Relaxed structures from a DFT study of Zr substituting for Hf at the (110) twin boundary in monoclinic HfO2

They can include metastable forms and reference structures, such as a clean host or a free molecule. Learned potentials proposed many of the starting structures, and made any amorphous part.

A slab (Hf107O216Zr), relaxed in r2SCAN:
324
Lattice="9.7484 7.2311 0 -6.1364 7.2311 0 0 0 44.69" pbc="T T F"
O -2.713 5.869 6.503
O 2.583 5.874 6.501
O 7.871 5.87 6.5
Hf 1.903 7.725 7.148
Hf -3.419 7.714 7.15
Hf 7.171 7.714 7.151
O -1.293 2.344 7.304
O -2.13 9.583 7.308
O 3.166 9.58 7.304
O 1.497 2.405 7.363
Hf -2.544 4.07 7.358
Hf 2.756 4.074 7.357
O -5.163 6.872 7.373
O 0.141 6.892 7.363
O 5.423 6.878 7.374
O 0.659 9.645 7.373
O 5.947 9.639 7.372
Hf 1.914 11.309 7.361
O 1.456 4.499 8.834
O -1.182 4.57 8.806
O 4.121 4.588 8.806
O 0.61 11.748 8.838
O 5.903 11.743 8.838
O 3.279 11.816 8.809
Hf 0.072 2.722 8.881
Hf -0.77 9.966 8.883
Hf 4.527 9.958 8.89
O -3.24 7.277 9.01
O 2.07 7.281 9.003
O 7.347 7.277 9.01
Zr 0.107 6.258 9.242
Hf -5.18 6.248 9.262
Hf 5.409 6.251 9.261
O 0.164 0.854 9.671
O -0.68 8.099 9.675
O 4.621 8.089 9.676
O -1.739 2.515 10.204
O 2.715 9.749 10.2
O -2.582 9.752 10.201
Hf -2.61 4.317 10.634
Hf 2.682 4.32 10.632
Hf 1.843 11.55 10.635
O 0.906 3.198 10.879
Hf -2.487 7.812 10.854
Hf 2.812 7.807 10.854
Hf 8.105 7.808 10.853
O 0.067 10.433 10.88
O 5.362 10.43 10.88
O -1.308 5.998 11
O 3.997 5.996 10.993
O 3.153 13.226 10.994
O -3.945 6.09 11.073
O 1.36 6.093 11.076
O 6.649 6.09 11.075
O -3.813 8.249 12.447
O 6.777 8.249 12.447
O 1.482 8.252 12.446
O -0.328 1.056 12.5
O -1.171 8.289 12.499
O 4.125 8.288 12.5
O -2.564 3.883 12.601
O 2.73 3.883 12.6
O 1.89 11.114 12.601
Hf -5.235 6.509 12.701
Hf 0.059 6.509 12.698
Hf 5.355 6.509 12.701
Hf 0.945 2.732 12.858
Hf 0.105 9.962 12.859
Hf 5.4 9.962 12.861
O 0.073 4.537 13.232
O 5.369 4.536 13.234
O 4.527 11.767 13.234
O -1.716 6.256 13.901
O 3.579 6.255 13.899
O 2.737 13.486 13.9
Hf -2.608 8.068 14.233
Hf 2.686 8.068 14.232
Hf 7.982 8.068 14.233
Hf -1.695 4.271 14.424
Hf 3.599 4.27 14.424
Hf 2.759 11.501 14.425
O -4.357 6.876 14.509
O 0.938 6.877 14.507
O 6.233 6.877 14.509
O -0.483 2.495 14.622
O -1.325 9.726 14.623
O 3.97 9.725 14.623
O 2.169 2.559 14.672
O 1.328 9.79 14.672
O 6.623 9.79 14.673
O -2.98 4.718 16.064
O 2.315 4.718 16.064
O -0.336 4.762 16.116
O 4.958 4.762 16.116
O 1.474 11.95 16.064
O 4.117 11.993 16.116
O -2.612 7.64 16.232
O 2.683 7.639 16.231
O 7.978 7.639 16.231
Hf 0.887 2.994 16.308
Hf 0.045 10.225 16.309
Hf 5.34 10.225 16.309
Hf -4.355 6.43 16.511
Hf 0.939 6.43 16.51
Hf 6.234 6.43 16.511
O 0.872 0.995 16.805
O 0.03 8.227 16.805
O 5.326 8.227 16.805
O -0.824 2.747 17.585
O -1.666 9.978 17.585
O 3.629 9.978 17.585
Hf -1.763 4.533 17.863
Hf 3.532 4.533 17.862
Hf 2.69 11.764 17.863
Hf -1.703 7.973 18.031
Hf 3.591 7.973 18.031
Hf 8.886 7.973 18.031
O 1.831 3.285 18.09
O 0.99 10.516 18.09
O 6.285 10.516 18.091
O -0.5 6.205 18.246
O 4.795 6.204 18.246
O 3.954 13.436 18.246
O -3.146 6.256 18.281
O 2.149 6.256 18.281
O 7.444 6.256 18.281
O 0.507 1.174 19.741
O -2.964 8.39 19.701
O -0.335 8.405 19.741
O 2.331 8.39 19.701
O 4.96 8.405 19.741
O 7.626 8.39 19.701
O -1.836 4.2 19.885
O 3.459 4.2 19.884
Hf -4.414 6.672 19.929
Hf 0.881 6.672 19.928
Hf 6.175 6.672 19.929
O 2.617 11.431 19.885
Hf 1.754 2.91 20.09
Hf 0.913 10.142 20.09
Hf 6.208 10.142 20.09
O 0.779 4.664 20.317
O 6.074 4.664 20.317
O 5.233 11.895 20.317
O -0.701 6.48 21.462
O 4.594 6.48 21.462
Hf -1.785 8.206 21.5
Hf 3.51 8.206 21.5
Hf 8.805 8.206 21.5
O 3.752 13.711 21.462
Hf -0.828 4.405 21.721
Hf 4.466 4.405 21.721
O -3.38 6.857 21.665
O 1.914 6.857 21.665
O 7.209 6.857 21.665
Hf 3.625 11.636 21.721
O 0.327 2.64 21.828
O 2.962 2.704 21.803
O -0.515 9.871 21.828
O 2.12 9.935 21.803
O 4.78 9.871 21.828
O 7.415 9.935 21.803
O 0.775 4.765 23.188
O 6.07 4.764 23.188
O 5.229 11.996 23.188
Hf 1.82 3.08 23.463
O -1.83 4.482 23.538
O 3.464 4.482 23.538
Hf 0.979 10.311 23.463
Hf 6.274 10.311 23.463
O 2.623 11.714 23.538
Hf -3.9 6.697 23.625
Hf 1.395 6.697 23.625
Hf 6.69 6.697 23.625
O -2.258 8.104 23.556
O 3.037 8.103 23.556
O 8.332 8.104 23.556
O 1.19 1.15 23.902
O 0.348 8.381 23.902
O 5.644 8.381 23.902
O -2.757 6.318 25.285
O -0.098 6.256 25.261
O 2.538 6.318 25.285
O 5.197 6.256 25.261
O 7.833 6.318 25.285
O 4.356 13.487 25.261
Hf -0.412 0.789 25.373
O 2.331 3.241 25.426
Hf -1.254 8.021 25.373
Hf 4.041 8.021 25.373
O 1.49 10.472 25.426
O 6.785 10.472 25.426
O -0.285 2.863 25.634
Hf -1.368 4.589 25.595
Hf 3.927 4.589 25.595
O -1.127 10.094 25.634
O 4.168 10.094 25.634
Hf 3.086 11.82 25.595
O 1.195 1.047 26.776
O 0.354 8.278 26.776
O 5.648 8.278 26.776
Hf -3.965 6.525 26.996
Hf 1.33 6.525 26.996
Hf 6.625 6.525 26.996
Hf 1.294 3.058 27.16
O -2.263 7.818 27.207
O 3.032 7.818 27.207
O 8.327 7.818 27.207
Hf 0.452 10.289 27.16
Hf 5.747 10.289 27.16
O 0.08 4.791 27.349
O 5.375 4.791 27.349
O 4.534 12.022 27.349
O -2.55 4.771 27.392
O 2.745 4.771 27.392
O 1.904 12.002 27.392
O -0.088 2.592 28.843
O 2.561 2.637 28.814
O -0.929 9.823 28.843
O 4.366 9.823 28.843
O 1.72 9.869 28.814
O 7.015 9.869 28.814
O -3.883 6.894 28.996
O 1.412 6.894 28.996
O 6.707 6.894 28.996
Hf -1.295 4.354 29.07
Hf 4 4.354 29.07
Hf 3.158 11.585 29.07
Hf -2.19 8.152 29.234
Hf 3.105 8.152 29.234
Hf 8.4 8.152 29.234
O -1.243 6.367 29.489
O 4.052 6.367 29.489
O 3.21 13.598 29.489
O 0.433 4.608 30.298
O 5.728 4.608 30.298
O 4.886 11.839 30.298
Hf 1.354 2.815 30.574
Hf 0.513 10.046 30.574
Hf 5.808 10.046 30.574
Hf -4.847 6.617 30.758
Hf 0.448 6.617 30.758
Hf 5.743 6.617 30.758
O -2.211 4.041 30.864
O 3.084 4.041 30.864
O 2.243 11.272 30.864
O 0.076 1.149 30.972
O -3.415 8.321 31.03
O 1.88 8.322 31.03
O 7.175 8.322 31.03
O -0.765 8.381 30.972
O 4.53 8.381 30.972
O -0.922 6.121 32.449
O 4.373 6.121 32.449
O -3.564 6.157 32.42
O 1.731 6.157 32.42
O 7.026 6.157 32.42
O 3.531 13.352 32.449
O 1.369 3.237 32.584
O 0.527 10.468 32.584
O 5.822 10.468 32.584
Hf -2.152 7.878 32.704
Hf 3.143 7.878 32.704
Hf 8.438 7.878 32.704
Hf -2.192 4.453 32.892
Hf 3.103 4.453 32.892
Hf 2.262 11.684 32.892
O -1.284 2.653 33.134
O -2.125 9.884 33.134
O 3.17 9.884 33.134
O 0.409 0.896 33.931
O -0.433 8.128 33.931
O 4.862 8.127 33.931
Hf -4.778 6.336 34.143
Hf 0.517 6.336 34.143
Hf 5.812 6.336 34.143
Hf 0.426 2.927 34.334
Hf -0.416 10.158 34.334
Hf 4.879 10.158 34.334
O -3.079 7.585 34.49
O 2.216 7.585 34.49
O 7.511 7.585 34.49
O -0.758 4.687 34.571
O 4.537 4.687 34.571
O 3.695 11.918 34.571
O -3.414 4.597 34.667
O 1.88 4.597 34.667
O 1.039 11.829 34.667
O 1.663 2.4 35.988
O 0.822 9.631 35.988
O 6.117 9.631 35.988
O -0.964 2.499 36.105
O -1.805 9.73 36.105
O 3.49 9.73 36.105
O -4.722 6.637 36.176
O 0.573 6.637 36.176
O 5.868 6.637 36.176
Hf -2.224 4.174 36.421
Hf 3.07 4.174 36.421
Hf 2.229 11.405 36.421
Hf -3.078 8.01 36.578
Hf 2.217 8.01 36.578
Hf 7.512 8.01 36.578
O -2.095 6.205 36.691
O 3.2 6.205 36.691
O 2.358 13.436 36.691
Hf 0.505 2.602 37.683
Hf -0.336 9.833 37.683
Hf 4.959 9.833 37.683
O -0.56 4.445 37.847
O 4.735 4.445 37.847
Hf -0.442 6.515 37.807
Hf 4.853 6.515 37.807
O 3.893 11.676 37.847
Hf 4.011 13.746 37.807
O 2.034 3.838 38.045
O 1.192 11.069 38.045
O 6.487 11.069 38.045
O -0.776 0.964 38.127
O -1.617 8.195 38.127
O 3.678 8.195 38.127
O -4.403 8.101 38.188
O 0.892 8.101 38.188
O 6.186 8.101 38.188

A slab (Hf107O216Zr), relaxed in r2SCAN:
324
Lattice="9.7484 7.2311 0 -6.1364 7.2311 0 0 0 44.69" pbc="T T F"
O -2.718 5.873 6.502
O 2.577 5.873 6.502
O 7.872 5.873 6.502
Hf -3.419 7.717 7.151
Hf 1.875 7.717 7.151
Hf 7.171 7.717 7.151
O -1.293 2.353 7.309
O -2.134 9.584 7.309
O 3.161 9.584 7.309
O 1.495 2.412 7.371
Hf -2.543 4.079 7.361
Hf 2.752 4.079 7.361
O -5.165 6.878 7.373
O 0.13 6.878 7.373
O 5.425 6.878 7.373
O 0.653 9.643 7.371
O 5.948 9.643 7.371
Hf 1.911 11.31 7.361
O 1.448 4.515 8.838
O -1.177 4.588 8.809
O 4.118 4.588 8.809
O 0.607 11.747 8.838
O 5.902 11.746 8.838
O 3.276 11.819 8.809
Hf 0.07 2.728 8.884
Hf -0.772 9.96 8.884
Hf 4.523 9.96 8.884
O -3.246 7.28 9.011
O 2.049 7.281 9.011
O 7.344 7.281 9.011
Hf -5.182 6.251 9.261
Hf 0.113 6.251 9.261
Hf 5.407 6.251 9.261
O 0.161 0.858 9.671
O -0.681 8.089 9.671
O 4.614 8.089 9.671
O -1.739 2.52 10.202
O -2.58 9.751 10.202
O 2.715 9.751 10.202
Hf -2.612 4.32 10.634
Hf 2.683 4.32 10.634
Hf 1.842 11.551 10.634
O 0.908 3.199 10.88
Hf -2.485 7.81 10.852
Hf 2.809 7.81 10.852
Hf 8.104 7.81 10.852
O 0.067 10.43 10.88
O 5.362 10.43 10.88
O -1.301 5.998 10.994
O 3.994 5.998 10.994
O 3.152 13.229 10.994
O -3.943 6.091 11.074
O 1.352 6.091 11.074
O 6.646 6.091 11.074
O -3.813 8.25 12.447
O 1.482 8.25 12.447
O 6.777 8.25 12.447
O -0.329 1.058 12.5
O -1.17 8.289 12.5
O 4.125 8.289 12.5
O -2.565 3.885 12.601
O 2.73 3.885 12.601
O 1.889 11.116 12.601
Hf -5.236 6.51 12.701
Hf 0.059 6.51 12.701
Hf 5.354 6.51 12.701
Hf 0.946 2.732 12.86
Hf 0.104 9.963 12.859
Hf 5.399 9.963 12.859
O 0.073 4.537 13.233
O 5.368 4.537 13.233
O 4.527 11.768 13.233
O -1.717 6.256 13.9
O 3.578 6.256 13.9
O 2.737 13.487 13.9
Hf -2.608 8.069 14.232
Hf 2.687 8.069 14.232
Hf 7.982 8.069 14.232
Hf -1.695 4.271 14.425
Hf 3.6 4.271 14.425
Hf 2.758 11.502 14.425
O -4.357 6.877 14.509
O 0.938 6.877 14.509
O 6.233 6.877 14.509
O -0.483 2.495 14.623
O -1.325 9.727 14.623
O 3.97 9.727 14.623
O 2.169 2.56 14.672
O 1.328 9.791 14.672
O 6.623 9.791 14.672
O -2.98 4.719 16.064
O 2.315 4.719 16.064
O -0.337 4.763 16.116
O 4.958 4.763 16.116
O 1.473 11.95 16.064
O 4.117 11.994 16.116
O -2.612 7.64 16.231
O 2.683 7.64 16.231
O 7.978 7.64 16.231
Hf 0.887 2.995 16.309
Hf 0.045 10.226 16.308
Hf 5.34 10.226 16.309
Hf -4.355 6.431 16.511
Hf 0.94 6.431 16.511
Hf 6.234 6.431 16.511
O 0.872 0.996 16.805
O 0.031 8.227 16.805
O 5.325 8.227 16.805
O -0.825 2.748 17.584
O -1.666 9.979 17.584
O 3.629 9.979 17.584
Hf -1.763 4.534 17.863
Hf 3.532 4.534 17.863
Hf 2.69 11.765 17.863
Hf -1.704 7.974 18.03
Hf 3.591 7.974 18.03
Hf 8.886 7.974 18.03
O 1.831 3.286 18.091
O 0.99 10.517 18.09
O 6.284 10.517 18.091
O -0.5 6.205 18.246
O 4.795 6.205 18.246
O 3.954 13.436 18.246
O -3.146 6.257 18.281
O 2.149 6.257 18.281
O 7.444 6.257 18.281
O 0.506 1.175 19.741
O -2.964 8.391 19.701
O -0.335 8.407 19.741
O 2.331 8.391 19.701
O 4.96 8.406 19.741
O 7.626 8.39 19.701
O -1.836 4.2 19.884
O 3.459 4.2 19.885
Hf -4.415 6.673 19.928
Hf 0.88 6.673 19.928
Hf 6.175 6.673 19.928
O 2.617 11.431 19.884
Hf 1.754 2.911 20.09
Hf 0.913 10.142 20.09
Hf 6.208 10.142 20.09
O 0.78 4.665 20.317
O 6.075 4.664 20.317
O 5.233 11.896 20.317
O -0.702 6.48 21.46
O 4.593 6.48 21.46
Hf -1.785 8.206 21.5
Hf 3.509 8.206 21.5
Hf 8.804 8.206 21.5
O 3.752 13.711 21.46
Hf -0.829 4.406 21.721
Hf 4.466 4.406 21.721
O -3.381 6.858 21.665
O 1.914 6.858 21.665
O 7.209 6.858 21.665
Hf 3.625 11.637 21.721
O 0.326 2.641 21.828
O 2.962 2.704 21.804
O -0.515 9.872 21.829
O 2.12 9.935 21.804
O 4.78 9.872 21.828
O 7.415 9.935 21.804
O 0.775 4.766 23.188
O 6.069 4.765 23.189
O 5.228 11.997 23.189
Hf 1.82 3.081 23.464
O -1.831 4.484 23.537
O 3.463 4.485 23.537
Hf 0.979 10.312 23.464
Hf 6.274 10.312 23.464
O 2.622 11.716 23.537
Hf -3.898 6.698 23.625
Hf 1.397 6.698 23.625
Hf 6.692 6.698 23.625
O -2.256 8.103 23.556
O 3.039 8.104 23.556
O 8.334 8.103 23.556
O 1.192 1.151 23.902
O 0.351 8.382 23.902
O 5.646 8.382 23.902
O -2.755 6.318 25.285
O -0.096 6.257 25.261
O 2.54 6.319 25.285
O 5.199 6.257 25.261
O 7.835 6.318 25.285
O 4.357 13.488 25.26
Hf -0.411 0.79 25.372
O 2.334 3.241 25.425
Hf -1.252 8.022 25.372
Hf 4.043 8.022 25.372
O 1.492 10.472 25.425
O 6.787 10.472 25.425
O -0.282 2.865 25.631
Hf -1.366 4.59 25.595
Hf 3.929 4.59 25.594
O -1.124 10.095 25.632
O 4.171 10.096 25.632
Hf 3.087 11.822 25.595
O 1.196 1.048 26.775
O 0.354 8.279 26.776
O 5.649 8.279 26.776
Hf -3.963 6.526 26.996
Hf 1.332 6.526 26.996
Hf 6.626 6.526 26.996
Hf 1.296 3.059 27.159
O -2.262 7.819 27.206
O 3.033 7.82 27.206
O 8.328 7.82 27.206
Hf 0.454 10.29 27.159
Hf 5.749 10.29 27.159
O 0.082 4.792 27.349
O 5.377 4.792 27.348
O 4.535 12.023 27.348
O -2.548 4.771 27.391
O 2.747 4.771 27.391
O 1.905 12.003 27.391
O -0.086 2.593 28.842
O 2.563 2.638 28.813
O -0.927 9.824 28.843
O 4.367 9.825 28.842
O 1.721 9.87 28.814
O 7.016 9.87 28.814
O -3.881 6.894 28.996
O 1.414 6.894 28.996
O 6.709 6.894 28.995
Hf -1.293 4.355 29.069
Hf 4.001 4.355 29.069
Hf 3.16 11.586 29.069
Hf -2.188 8.153 29.234
Hf 3.106 8.153 29.234
Hf 8.401 8.153 29.233
O -1.241 6.368 29.488
O 4.054 6.369 29.487
O 3.213 13.6 29.487
O 0.434 4.608 30.298
O 5.729 4.609 30.298
O 4.888 11.84 30.298
Hf 1.356 2.815 30.573
Hf 0.514 10.047 30.574
Hf 5.809 10.047 30.573
Hf -4.845 6.618 30.757
Hf 0.45 6.618 30.757
Hf 5.744 6.618 30.757
O -2.209 4.042 30.863
O 3.085 4.042 30.863
O 2.244 11.274 30.863
O 0.077 1.15 30.971
O -3.413 8.322 31.029
O 1.882 8.323 31.029
O 7.176 8.323 31.03
O -0.764 8.381 30.972
O 4.531 8.383 30.971
O -0.92 6.122 32.449
O 4.373 6.125 32.445
O -3.562 6.158 32.42
O 1.732 6.16 32.419
O 7.027 6.158 32.419
O 3.533 13.354 32.448
O 1.371 3.233 32.582
O 0.53 10.468 32.584
O 5.824 10.469 32.583
Hf -2.15 7.88 32.704
Hf 3.143 7.88 32.703
Hf 8.439 7.879 32.703
Hf -2.191 4.454 32.891
Hf 3.105 4.454 32.89
Hf 2.263 11.685 32.891
O -1.282 2.654 33.133
O -2.124 9.884 33.134
O 3.172 9.886 33.133
O 0.409 0.897 33.931
O -0.432 8.128 33.932
O 4.863 8.129 33.931
Hf -4.777 6.337 34.143
Hf 0.519 6.337 34.143
Hf 5.812 6.337 34.141
Hf 0.427 2.928 34.331
Hf -0.415 10.16 34.334
Hf 4.881 10.159 34.333
O -3.078 7.588 34.492
O 2.218 7.586 34.492
O 7.512 7.586 34.489
O -0.759 4.688 34.572
O 4.543 4.688 34.558
O 3.697 11.919 34.57
O -3.413 4.599 34.666
O 1.875 4.598 34.655
O 1.042 11.83 34.666
O 1.655 2.396 35.994
O 0.824 9.633 35.989
O 6.118 9.632 35.987
O -0.966 2.497 36.105
O -1.797 9.727 36.11
O 3.493 9.732 36.104
O -4.718 6.635 36.176
O 0.581 6.634 36.178
O 5.87 6.636 36.177
Hf -2.222 4.175 36.417
Zr 3.06 4.175 36.437
Hf 2.231 11.406 36.418
Hf -3.075 8.008 36.58
Hf 2.22 8.017 36.58
Hf 7.512 8.008 36.575
O -2.09 6.206 36.689
O 3.209 6.217 36.696
O 2.362 13.437 36.689
Hf 0.497 2.592 37.686
Hf -0.333 9.835 37.688
Hf 4.962 9.836 37.683
O -0.552 4.444 37.844
Hf -0.439 6.516 37.807
Hf 4.859 6.521 37.812
O 3.898 11.676 37.848
Hf 4.014 13.743 37.807
O 4.747 4.451 37.873
O -3.256 3.841 38.043
O 1.201 11.066 38.044
O -0.775 0.961 38.129
O 2.035 3.826 38.065
O -1.615 8.194 38.13
O 3.682 8.203 38.132
O -4.402 8.097 38.19
O 0.894 8.103 38.189
O 6.191 8.105 38.188

A slab (Hf107O216Zr), relaxed in r2SCAN:
324
Lattice="9.7484 7.2311 0 -6.1364 7.2311 0 0 0 44.69" pbc="T T F"
O -2.717 5.873 6.501
O 2.577 5.873 6.501
O 7.873 5.873 6.501
Hf -3.419 7.717 7.151
Hf 1.876 7.717 7.151
Hf 7.171 7.717 7.151
O -1.292 2.354 7.308
O -2.134 9.585 7.308
O 3.161 9.585 7.308
O 1.495 2.412 7.371
Hf -2.542 4.079 7.361
Hf 2.753 4.078 7.361
O -5.164 6.877 7.372
O 0.13 6.877 7.372
O 5.426 6.876 7.372
O 0.654 9.643 7.371
O 5.948 9.643 7.371
Hf 1.911 11.31 7.361
O 1.449 4.515 8.838
O -1.177 4.588 8.809
O 4.118 4.588 8.809
O 0.607 11.746 8.838
O 5.902 11.746 8.838
O 3.277 11.82 8.809
Hf 0.07 2.728 8.884
Hf -0.771 9.959 8.884
Hf 4.523 9.959 8.884
O -3.245 7.28 9.011
O 2.05 7.28 9.011
O 7.345 7.28 9.011
Hf -5.182 6.251 9.26
Hf 0.113 6.251 9.26
Hf 5.408 6.251 9.26
O 0.161 0.857 9.67
O -0.68 8.088 9.67
O 4.614 8.088 9.67
O -1.739 2.52 10.201
O -2.58 9.751 10.202
O 2.715 9.751 10.201
Hf -2.612 4.32 10.634
Hf 2.683 4.32 10.634
Hf 1.842 11.551 10.634
O 0.908 3.198 10.879
Hf -2.485 7.81 10.852
Hf 2.81 7.81 10.852
Hf 8.105 7.81 10.852
O 0.067 10.429 10.879
O 5.362 10.429 10.879
O -1.301 5.998 10.994
O 3.994 5.998 10.993
O 3.152 13.229 10.993
O -3.943 6.091 11.073
O 1.352 6.09 11.073
O 6.647 6.091 11.073
O -3.812 8.25 12.447
O 1.483 8.25 12.447
O 6.777 8.25 12.447
O -0.329 1.057 12.499
O -1.17 8.289 12.499
O 4.125 8.289 12.499
O -2.565 3.885 12.601
O 2.73 3.885 12.601
O 1.889 11.116 12.601
Hf -5.236 6.51 12.701
Hf 0.059 6.51 12.701
Hf 5.354 6.51 12.701
Hf 0.946 2.732 12.859
Hf 0.105 9.963 12.859
Hf 5.399 9.963 12.859
O 0.073 4.537 13.232
O 5.368 4.537 13.233
O 4.526 11.768 13.233
O -1.716 6.256 13.899
O 3.579 6.256 13.899
O 2.737 13.487 13.899
Hf -2.608 8.069 14.232
Hf 2.687 8.069 14.232
Hf 7.982 8.069 14.232
Hf -1.695 4.27 14.424
Hf 3.6 4.271 14.424
Hf 2.758 11.502 14.424
O -4.357 6.877 14.508
O 0.938 6.877 14.508
O 6.233 6.877 14.508
O -0.483 2.495 14.622
O -1.325 9.726 14.622
O 3.97 9.726 14.622
O 2.169 2.559 14.672
O 1.328 9.79 14.672
O 6.623 9.79 14.672
O -2.98 4.719 16.064
O 2.315 4.719 16.064
O -0.336 4.763 16.116
O 4.959 4.763 16.116
O 1.474 11.95 16.064
O 4.117 11.994 16.116
O -2.612 7.64 16.231
O 2.683 7.64 16.231
O 7.978 7.64 16.231
Hf 0.887 2.994 16.308
Hf 0.046 10.225 16.308
Hf 5.34 10.226 16.308
Hf -4.355 6.431 16.511
Hf 0.94 6.431 16.511
Hf 6.235 6.431 16.511
O 0.872 0.996 16.805
O 0.031 8.227 16.804
O 5.326 8.227 16.804
O -0.824 2.747 17.585
O -1.666 9.978 17.585
O 3.629 9.979 17.585
Hf -1.763 4.533 17.863
Hf 3.532 4.533 17.863
Hf 2.691 11.764 17.863
Hf -1.703 7.973 18.03
Hf 3.592 7.973 18.03
Hf 8.887 7.973 18.03
O 1.832 3.285 18.09
O 0.99 10.517 18.09
O 6.285 10.517 18.09
O -0.499 6.205 18.246
O 4.795 6.205 18.246
O 3.954 13.436 18.246
O -3.146 6.257 18.281
O 2.149 6.257 18.281
O 7.444 6.257 18.281
O 0.507 1.175 19.741
O -2.964 8.39 19.701
O -0.334 8.406 19.741
O 2.331 8.39 19.701
O 4.96 8.406 19.741
O 7.626 8.39 19.701
O -1.836 4.2 19.884
O 3.459 4.2 19.884
Hf -4.414 6.673 19.928
Hf 0.881 6.673 19.928
Hf 6.176 6.673 19.928
O 2.618 11.431 19.884
Hf 1.755 2.911 20.09
Hf 0.913 10.142 20.09
Hf 6.208 10.142 20.09
O 0.78 4.664 20.317
O 6.075 4.664 20.317
O 5.233 11.895 20.317
O -0.701 6.48 21.461
O 4.594 6.48 21.461
Hf -1.785 8.206 21.5
Hf 3.51 8.206 21.5
Hf 8.805 8.206 21.5
O 3.753 13.711 21.461
Hf -0.828 4.406 21.721
Hf 4.467 4.406 21.721
O -3.38 6.857 21.665
O 1.915 6.857 21.665
O 7.21 6.857 21.665
Hf 3.626 11.637 21.721
O 0.327 2.641 21.828
O 2.962 2.704 21.803
O -0.514 9.872 21.828
O 2.121 9.935 21.803
O 4.781 9.872 21.828
O 7.416 9.935 21.803
O 0.775 4.765 23.188
O 6.07 4.765 23.188
O 5.229 11.996 23.188
Hf 1.821 3.081 23.463
O -1.83 4.484 23.537
O 3.465 4.484 23.537
Hf 0.979 10.312 23.463
Hf 6.274 10.312 23.463
O 2.623 11.715 23.537
Hf -3.898 6.698 23.625
Hf 1.397 6.698 23.625
Hf 6.692 6.698 23.625
O -2.256 8.103 23.556
O 3.039 8.103 23.556
O 8.334 8.103 23.556
O 1.192 1.15 23.902
O 0.351 8.382 23.902
O 5.645 8.382 23.901
O -2.755 6.318 25.285
O -0.096 6.256 25.26
O 2.54 6.318 25.285
O 5.199 6.256 25.261
O 7.835 6.318 25.285
O 4.357 13.487 25.26
Hf -0.411 0.79 25.372
O 2.333 3.242 25.425
Hf -1.252 8.021 25.372
Hf 4.043 8.021 25.372
O 1.492 10.473 25.425
O 6.787 10.473 25.425
O -0.283 2.864 25.633
Hf -1.366 4.59 25.595
Hf 3.929 4.59 25.595
O -1.124 10.095 25.633
O 4.171 10.095 25.633
Hf 3.087 11.821 25.595
O 1.197 1.048 26.775
O 0.355 8.279 26.775
O 5.65 8.279 26.775
Hf -3.963 6.526 26.996
Hf 1.332 6.526 26.996
Hf 6.627 6.526 26.996
Hf 1.296 3.059 27.16
O -2.261 7.819 27.206
O 3.034 7.819 27.206
O 8.328 7.819 27.206
Hf 0.454 10.29 27.159
Hf 5.749 10.29 27.159
O 0.082 4.792 27.349
O 5.377 4.791 27.349
O 4.536 12.023 27.349
O -2.548 4.771 27.392
O 2.747 4.771 27.392
O 1.905 12.002 27.391
O -0.086 2.593 28.843
O 2.563 2.638 28.814
O -0.927 9.824 28.843
O 4.368 9.824 28.842
O 1.722 9.869 28.814
O 7.017 9.869 28.814
O -3.881 6.894 28.995
O 1.414 6.894 28.995
O 6.709 6.894 28.995
Hf -1.293 4.355 29.069
Hf 4.002 4.355 29.069
Hf 3.16 11.586 29.069
Hf -2.188 8.152 29.233
Hf 3.107 8.152 29.233
Hf 8.402 8.152 29.234
O -1.241 6.368 29.488
O 4.054 6.368 29.488
O 3.212 13.599 29.488
O 0.435 4.608 30.297
O 5.73 4.608 30.297
O 4.888 11.839 30.297
Hf 1.357 2.816 30.574
Hf 0.515 10.047 30.574
Hf 5.81 10.047 30.573
Hf -4.845 6.617 30.757
Hf 0.45 6.617 30.757
Hf 5.745 6.618 30.757
O -2.209 4.042 30.863
O 3.087 4.041 30.864
O 2.244 11.273 30.864
O 0.079 1.15 30.972
O -3.412 8.322 31.03
O 1.882 8.322 31.029
O 7.177 8.322 31.03
O -0.763 8.381 30.972
O 4.532 8.382 30.971
O -0.92 6.123 32.449
O 4.375 6.123 32.447
O -3.562 6.156 32.417
O 1.733 6.158 32.419
O 7.028 6.158 32.419
O 3.533 13.353 32.449
O 1.372 3.238 32.584
O 0.53 10.468 32.584
O 5.824 10.469 32.583
Hf -2.149 7.879 32.702
Hf 3.145 7.879 32.703
Hf 8.44 7.879 32.704
Hf -2.19 4.454 32.891
Hf 3.106 4.454 32.893
Hf 2.263 11.685 32.892
O -1.282 2.654 33.133
O -2.123 9.884 33.136
O 3.172 9.885 33.133
O 0.409 0.897 33.933
O -0.433 8.128 33.935
O 4.864 8.129 33.929
Hf -4.777 6.337 34.143
Hf 0.52 6.337 34.143
Hf 5.814 6.337 34.142
Hf 0.427 2.929 34.333
Hf -0.413 10.16 34.335
Hf 4.881 10.159 34.333
O -3.081 7.582 34.485
O 2.219 7.586 34.489
O 7.513 7.585 34.49
O -0.756 4.689 34.57
O 4.539 4.69 34.568
O 3.696 11.918 34.57
O -3.412 4.598 34.666
O 1.884 4.601 34.666
O 1.041 11.829 34.666
O 1.658 2.412 35.99
O 0.827 9.633 35.989
O 6.118 9.632 35.988
O -0.964 2.5 36.105
O -1.793 9.745 36.11
O 3.494 9.731 36.104
O -4.725 6.625 36.178
O 0.579 6.636 36.177
O 5.868 6.639 36.175
Hf -2.222 4.172 36.42
Hf 3.072 4.178 36.425
Hf 2.231 11.404 36.419
Zr -3.073 8.01 36.587
Hf 2.222 8.011 36.578
Hf 7.513 8.01 36.577
O -2.081 6.199 36.693
O 3.203 6.206 36.694
O 2.356 13.435 36.692
Hf 0.504 2.605 37.685
Hf -0.33 9.837 37.687
Hf 4.961 9.834 37.683
Hf -0.432 6.513 37.811
Hf 4.857 6.518 37.809
Hf 4.008 13.743 37.808
O -0.554 4.442 37.853
O 4.739 4.449 37.855
O 3.893 11.674 37.85
O -3.259 3.841 38.044
O 1.197 11.072 38.046
O -0.776 0.964 38.124
O 2.041 3.833 38.051
O -1.604 8.194 38.141
O 3.682 8.197 38.127
O -4.408 8.097 38.197
O 0.9 8.102 38.187
O 6.19 8.103 38.189
